Computed values

| formula | symmetry | system | method | remark | result |
|---|---|---|---|---|---|
| O vacancy with 2 N in place of 2 O beside it near the interface of orthorhombic HfO2(100) on amorphous SiO2 | - | in orthorhombic HfO2, 0.3 Å from interface 1 | HSE06 | one site in one model | M_tot (spin) for charge state +3 1 Bohr magnetons; peak single-atom spin from Hirshfeld population analysis, on N, in the +3 charge state 0.56 Bohr magnetons |
| amorphous Ga-Zn oxide (Ga:Zn = 1:5) | - | Ga atom (bonded to 4 O; 3.19 Å from the defect) at an O vacancy (charge 0; the missing O was bonded to 1 Ga and 3 Zn; nearest metals Ga at 1.6 Å, Zn at 1.7 Å, Zn at 2.6 Å, Zn at 2.8 Å and Ga at 3.2 Å) | r²SCAN | not checked against measurements; a learned potential made the glass; with the core hole its sign may differ | initial-state ΔBE(Ga 1s) vs. the Ga mean in the defect-free film -0.21 eV; Ga 1s BE shift (initial state only, same atom, defective minus pristine) 0.08 eV |
| O vacancy with added H and OH near the interface of SiO2 on Si(001) (model 2) | - | located in Si, interface 1 at a distance of 0.8 Å | HSE06 | one site in one model; a lower structure may be missing; not checked against measurements | binding energy (positive if bound) relative to a free H atom and a free OH radical (charge 0 before and after) 5.93 eV; binding energy (positive if bound) relative to a free H atom and a free OH radical (Fermi level at the VBM of Si) 5.93 eV; binding energy (positive if bound) relative to a free H atom and a free OH radical (Fermi level at mid-gap of Si) 5.93 eV; binding energy (positive if bound) relative to a free H atom and a free OH radical (Fermi level at the CBM of Si) 5.93 eV |
| an O vacancy with added 2 F near the interface of amorphous HfO2 on amorphous Al2O3 | - | 0.1 Å into the amorphous Al2O3 from interface 1 | HSE06 | one site in one model; its depth differs with its charge | M_tot (spin) for charge state +2 0.00 Bohr magnetons |
| interstitial H near the interface of HfO2/SiO2 on Si(001) | - | d = 2.8 Å into a-SiO2 from the second SiO2–HfO2 interface (#3), bound to 1 O (q = +1) and to 1 Si (q = -1) | r²SCAN | one site in one model; includes a wider rearrangement of the stack; its rebonding leaves an atom further out short of a bond; the same calculation in HSE06 missed its lab check | (+1/-1) charge transition level above the Si VBM 0.36 eV |
| monoclinic ZrO2 | P21/c | La on Zr's site, net spin 3 μB at charge +2 and 2 μB at charge +1 | DD-r2SCAN | the same atoms are lower as another defect; such values missed their lab check | effective phonon energy ħΩ in charge state +2, along the +2/+1 configuration coordinate 33 meV; reorganisation energy λ for q = +1, starting at the q = +2 equilibrium geometry 1.36 eV; Huang–Rhys factor for lattice relaxation after the charge-state change +2 → +1, evaluated in charge state +1 33; effective phonon energy ħΩ in charge state +1, along the +2/+1 configuration coordinate 36 meV; PL FWHM (0 K, electron capture, initial charge +2) 0.58 eV |
| Ce-doped ZnO (P63mc, 2.78% of Zn sites substituted, 1.2×10²¹ cm⁻³) | - | periodic array of neutral dopants, at the undoped r2SCAN lattice, site symmetry m | r²SCAN | not checked against measurements; another form is close in energy, and other methods may prefer it | SOC-induced change in E_F − E_CBM (undoped host, rigid-band approximation, same electron concentration) 0.001 eV |
| IrH(CO)4* → Ir(CO)4* + H* on Ir(111) already carrying 5.8 × 10¹⁴ CO/cm² | - | slab area 1.03 × 10⁻¹⁴ cm² per cell | rev-vdW-DF2 | this method missed its lab check on clean surfaces' barriers; the layer rearranges into a higher form than its reference, and a lower one may exist; only an estimate, as no saddle converged | TS energy vs. gas-phase reactant -2.18 eV |
| (111) face of bare rhodium | - | ordered monolayer of the phosphonic acid C4H11O3P (R-PO(OH)2 → RPO3* + H2, R = butyl), molecules packed at 3.22 per nm², 1 to a cell | optB88-vdW on rev-vdW-DF2 geometries | this kind of calculation missed its lab check; such changes were mostly too negative; noisy by about 0.05 eV | change in work function after coating (Δφ) -0.67 eV |
| amorphous In-Ga-O with In:Ga = 1:1 | - | O atom (bonded to 1 In and 2 Ga; 2.82 Å from the defect) at an O vacancy holding one H (charge -1; as H on metal; the missing O was bonded to 1 In and 3 Ga; nearest metals In at 1.5 Å, Ga at 1.7 Å, Ga at 2.1 Å, Ga at 2.7 Å and Ga at 3.0 Å) | HSE06 on r2SCAN geometries | such values missed their lab check; a learned potential made the glass; metals trap two of the electrons, and in HSE06 such forms are almost never as stable as charge +1; includes a lasting rearrangement of the glass | oxygen-17 quadrupolar coupling C_Q 6.46 MHz |
| Mo atom inserted into amorphous TeO2 | - | q = +5 e, Fermi level in mid-gap, arithmetic mean over the global-minimum sites of the cells | DD-PBE0 on r2SCAN geometries | not checked against measurements; a learned potential made the glass | formation energy with μ_Mo set to the energy of an isolated Mo atom -6.50 eV |
| C on O's site with added H near the interface of amorphous Al2O3 on amorphous InGa3Zn2O8 | - | 1.8 Å into the amorphous InGa3Zn2O8 from interface 1 | TASK | one site in one model; a metastable level in HSE06; the passivant doesn't stay bonded at the defect; includes a wider rearrangement of the stack; an unsure charge correction; its depth differs with its charge; the same calculation in HSE06 missed its lab check | Fermi level above the amorphous InGa3Zn2O8 VBM at which charge states +4 and +3 have equal formation energy 1.42 eV |
| O2 adsorbed on Al-terminated Ni2Al3(10-11) | - | - | RPBE//rev-vdW-DF2 | the same calculation in rev-vdW-DF2 missed its lab check on binding energies; some starts fell apart, so it may be short-lived | adsorption free energy in the harmonic approximation at 200 °C and 10 Pa -2.09 eV; adsorption free energy in the harmonic approximation at 300 °C and 10 Pa -1.84 eV; adsorption free energy in the harmonic approximation at 400 °C and 10 Pa -1.60 eV |
| Si2N2O | Cmc21 | F on O's site next to O on N's site, charge +1, spin 1/2, about C1 symmetry, nucleus: N with 3 Si at 1.71 to 1.75 Å, 1.71 Å from the atom with the most spin | r2SCAN on HSE06 geometries | this charge is never the stable one | ¹⁴N quadrupole coupling constant e²qQ/h -2.04 MHz; spin-up minus spin-down electron count in the atom's Voronoi cell 0.051 electrons |
| monoclinic HfO2 | P21/c | Nb on Hf's site next to Sn on Hf's site, charge -2, spin 1/2, about C1 symmetry, nucleus: Hf with 7 O at 2.04 to 2.25 Å, 3.54 Å from the atom with the most spin | DD-PBE0 on HSE06 geometries | hardly checked against measurements for such a metal; the isotropic part lacks core polarization | Hf-177 isotropic HFCC 6.32 MHz; ¹⁷⁷Hf anisotropic hyperfine parameter b (A∥ = a + 2b) 0.30 MHz |
| heavily doped ZnTe (F-43m) with 1.56% substitution of Te by N ([N] = 2.8×10²⁰ cm⁻³) | - | periodic doping, neutral charge state, lattice vectors held at pristine r2SCAN+rVV10 values, SOC off | TASK on r2SCAN geometries | not checked against measurements | rigid-band Fermi energy measured downward from the valence band edge of the dopant-free host at matched hole density 0.104 eV; g(E_F) of the undoped host in the rigid-band model at equal hole concentration 4.1e+21 per eV per cm³ |
| hafnium zirconium oxide (HfZrO4) | Pc, No. 7 | F_O-Ta_Hf associate, atomically ordered alloy, global-minimum geometry for each charge state q | HSE06 | the pair may not be bound; the supercell may bias an open shell's anisotropy; not checked against measurements | lowest eigenvalue of the elastic dipole tensor in charge state +1, with the Fermi level at the VBM (positive for lattice expansion) -5.6 eV; median eigenvalue of P_ij for q = +1 and E_F = E_v (positive = lattice expansion) 0.2 eV; maximum principal elastic dipole, charge +1, E_F − E_VBM = 0 (positive for expansion) 1.2 eV |
| 4H-SiC | - | Au_i, 4H polytype, charge +2, spin 1/2, about Cs symmetry, nucleus: C with 4 Si at 1.86 to 1.89 Å, 2.85 Å from the atom with the most spin, mean of 2 alike | DD-PBE0 on HSE06 geometries | - | ¹³C Fermi contact term a 9.87 MHz; anisotropic ¹³C HFC A_aniso (A∥ = A_iso + 2A_aniso) 5.10 MHz; spin-up minus spin-down electron count in the atom's Voronoi cell 0.045 electrons |
| hydroxylated α-cristobalite SiO2(101) (single silanols, 4.9 OH/nm²) | - | band of the Si-O stretch of OH bonded to Si (mixed with the motion of the slab's own bonds; 3 modes per cell) at the reacting site after the step Hf-O-H* + ZnEt2 → Hf-O-ZnEt* + C2H6 (earlier: HfCl4 binds at O-H and loses Cl as HCl, then H2O replaces the grafted group's Cl with OH, releasing HCl (three times)), computational cell 1.6 nm² in area | PBEsol | another conformer than in r2SCAN+rVV10; the product may have lower forms | mean length of the bonds involved in the stretch 1.626 Å |
| vitreous WO3 | - | reaction W-O + HF → W-F + H-O of one molecule with one W-O bond, representative scissile bond of 1.94 Å, attacked W center 6-fold coordinated by O, departing O 2-fold by W with a bond angle of 121° | r2SCAN on r2SCAN+rVV10 geometries | not checked against measurements; a learned potential made the glass; its cells are open ones, with large voids; the search is unsure in glasses with a metal | energy of the molecular precursor state relative to the gas-phase molecule plus the empty glass -0.25 eV |
| cristobalite-like GeSe2 | I-42d | Pd on Ge's site, with the pure elements as reservoirs | rev-vdW-DF2 with HSE06 band edges | not checked against measurements | energy of defect formation with the Fermi level at the gap centre 1.54 eV; favored charge state for the Fermi level at the gap center -1 e |
| a-SiO2 with one OH per six Si and one extra Ni atom | - | most stable site in each amorphous cell, cell-averaged | r²SCAN | not checked against measurements; the glass is a bond-switching model | E(+2/+1) - E_VBM 1.91 eV; E(+1/0) - E_VBM 3.36 eV; E(0/−1) - E_VBM 4.98 eV |
| rutile GeO2 | - | Mn_Ge, charge 0, spin 3/2, about D2h symmetry, nucleus: Mn with 6 O at 1.88 to 1.91 Å, part of the defect and with the most spin | PBEsol on HSE06 geometries | transition-metal guests' couplings missed their lab check; the orbital term is left out, and may be large | A_iso(⁵⁵Mn) -115 MHz; axial hyperfine constant b(⁵⁵Mn) (A∥ = A_iso + 2b) 5.95 MHz |
| gallium nitride (GaN) | - | Mn_Ga-F_i associate, charge +2, spin 1/2, about Cs symmetry, nucleus: Ga with 4 N at 1.93 to 2.00 Å, 3.21 Å from the atom with the most spin, mean of 2 alike | HSE06 | may be spin-contaminated; the isotropic part lacks core polarization | smallest-magnitude principal value of the ⁶⁹Ga hyperfine tensor 34.0 MHz; ⁶⁹Ga A-tensor eigenvalue of intermediate magnitude 34.6 MHz; ⁶⁹Ga A-tensor eigenvalue of largest magnitude 39.6 MHz |
| amorphous Ga-Zn oxide (Ga:Zn = 2:1) | - | O atom (of a hydroxyl; neighbours Ga at 1.99 Å (which has 5 O), Ga at 2.01 Å (5 O); H at 0.966 Å; 0.97 Å from the defect) at interstitial H (charge -1; as a hydroxyl; nearest metals Ga at 2.5 Å, Ga at 2.5 Å, Ga at 2.6 Å, Ga at 3.0 Å and Ga at 3.1 Å) | LAK ΔSCF on r2SCAN geometries | a learned potential made the glass; metals trap two of the electrons; includes a lasting rearrangement of the glass; without the cell's charged background, about 0.2 eV higher per unit of positive charge | E_B(O 1s) − ⟨E_B(O 1s, defect-free film)⟩ 0.63 eV |
| bare Ta(110) | - | ordered monolayer of the sulfonic acid C10H5F17O3S (R-SO3H → RSO3* + ½ H2, R = 1H,1H,2H,2H-perfluorodecyl), 3.26 molecules per nm², 1 per cell | BEEF-vdW on rev-vdW-DF2 geometries | this kind of calculation missed its lab check; such changes were mostly too negative | change in work function after coating (Δφ) -1.23 eV |
| bare Pt(111) | - | ordered monolayer of the phosphonic acid C8H19O3P (R-PO(OH)2 → RPO3* + H2, R = octyl), 5 molecules per nm², 1 per cell | BEEF-vdW on rev-vdW-DF2 geometries | this kind of calculation missed its lab check; such changes were mostly too negative | change in work function after coating (Δφ) -1.53 eV |
| H-passivated Ge(111) surface with one H bonded to each top-layer Ge | - | band of the Ge-Si stretch of Si bonded to three C and Ge (mixed with the skeletal bend at Si bonded to three C and Ge; one mode per cell) at the reacting site after the step Ge-H* + SiMe3(NMe2) → Ge-SiMe3* + HNMe2, computational cell 1.2 nm² in area | PBEsol | the product may have lower forms | mean length of the bonds involved in the stretch 2.428 Å |
| amorphous InGaZnO_x (In/Ga/Zn molar ratio 1/4/1) | - | Zn atom (bonded to 4 O; 2.87 Å from the defect) at interstitial H (charge +1; as a hydroxyl; nearest metals Ga at 2.4 Å, Ga at 2.4 Å, Ga at 2.8 Å, Zn at 2.9 Å and Ga at 3.0 Å) | LAK on r2SCAN geometries | such values missed their lab check; a learned potential made the glass | ⁶⁷Zn NQCC (C_Q) 25.6 MHz |
| Co | P6_3/mmc, No. 194 | unsupported Ø 1.52 nm nanowire with [2-1-10] axial orientation, made, 43 atoms per unit cell, T = 300 K, transport along the wire axis | r2SCAN on rescaled PBEsol geometries | not checked against measurements; a lower magnetic state may have been missed | conductance in the ballistic limit (Fermi energy shifted by -0.2 eV) 24.7 G₀; conductance in the ballistic limit (Fermi energy shifted by -0.1 eV) 26.2 G₀; conductance in the ballistic limit (Fermi energy shifted by +0.1 eV) 28.1 G₀; conductance in the ballistic limit (Fermi energy shifted by +0.2 eV) 29.4 G₀ |
| hexagonal La2O3 | P-3m1, No. 164 | F_O-Si_La associate, Q = 0, O site with 4 nearest neighbours, C1 (near-Cs) symmetry | RPBE at r2SCAN's lattice | - | interatomic distance d_Si–O from the defect Si, averaged over 2 adjacent O atoms 1.747 Å; interatomic distance d_F–La from the defect F, averaged over 3 adjacent La atoms 2.488 Å |
| •Ga≡N3 defect near the interface of SiO2 on polar-face Al0.25Ga0.75N | - | 0.6 Å into the Al0.25Ga0.75N from interface 1, the metal face, (0001), of Al0.25Ga0.75N against SiO2, total charge 0, reaction: Ga-H + HF → Ga-F + H2 | r2SCAN+rVV10 | one path at one site in one model; may include a change elsewhere in the stack; not checked against measurements | asymptotic reaction energy (separated reactants to separated products) -0.85 eV |